DFT results

Within r²SCAN, the palladium gold boride Pd8Au2B in Imm2, no. 44 is found to have a field gradient Vzz (B) of -0.48 ×10²¹ V/m², a field gradient's asymmetry (B) of 0.21, a quadrupole coupling size (B) of 0.471 MHz and a highest NQR line (B) of 0.237 MHz.

Within r²SCAN, the lanthanum copper germanide LaCu4Ge2 in Cmmm, no. 65 is found to have a field gradient Vzz (La) of -1.60 ×10²¹ V/m², a field gradient's asymmetry (La) of 0.87, a quadrupole coupling size (La) of 7.96 MHz, a highest NQR line (La) of 1.57 MHz, a field gradient Vzz (Ge) of 10.3 ×10²¹ V/m² and a field gradient's asymmetry (Ge) of 0.03.

Within r²SCAN+rVV10, the rubidium manganese scandium sulfide Rb3MnSc3S8 in R-3m, no. 166 is found to have a field gradient Vzz (Rb) of -9.77 ×10²¹ V/m², a field gradient's asymmetry (Rb) of 0.27, a quadrupole coupling size (Rb) of 31.5 MHz, a highest NQR line (Rb) of 15.9 MHz, a field gradient Vzz (Mn) of -0.28 ×10²¹ V/m² and a field gradient's asymmetry (Mn) of 0.04.

SrSnTa2O7 in I-4m2 was studied in r²SCAN, where its field gradient Vzz (Sr) equals -0.018 ×10²¹ V/m², its field gradient's asymmetry (Sr) equals 0.00, its quadrupole coupling size (Sr) equals 0.136 MHz, its highest NQR line (Sr) equals 0.023 MHz, its field gradient Vzz (Sn) equals 2.87 ×10²¹ V/m² and its field gradient's asymmetry (Sn) equals 0.00.

Rh2ZrSn in Pmmn was studied in r²SCAN, where its field gradient Vzz (Sn) equals 0.35 ×10²¹ V/m² and its field gradient's asymmetry (Sn) equals 0.53.

Within r²SCAN, Yb2O2(SO4) in C2/c, no. 15 is found to have a field gradient Vzz (S) of 1.03 ×10²¹ V/m², a field gradient's asymmetry (S) of 0.06, a quadrupole coupling size (S) of 1.73 MHz and a highest NQR line (S) of 0.866 MHz.

Within r²SCAN+U+rVV10, CuFeIBr3 in P1, no. 1 is found to have a field gradient Vzz (Cu) of -1.04 ×10²¹ V/m², a field gradient's asymmetry (Cu) of 0.24, a quadrupole coupling size (Cu) of 5.55 MHz, a highest NQR line (Cu) of 2.80 MHz, a field gradient Vzz (Fe) of 1.32 ×10²¹ V/m² and a field gradient's asymmetry (Fe) of 0.14.

Within r²SCAN, Zr3Ni2PdAl3 intermetallic in P-62m, no. 189 is found to have a field gradient Vzz (Al) of 0.80 ×10²¹ V/m², a field gradient's asymmetry (Al) of 0.31, a quadrupole coupling size (Al) of 2.83 MHz and a highest NQR line (Al) of 0.834 MHz.